With DFT-r2SCAN, we obtain for TaW2VP4 (P-6m2) a volume per atom of 14.5 Å3/atom. Calculations on HfNb (P21/m) with HSEsol yield a volume per atom of 19.6 Å3/atom.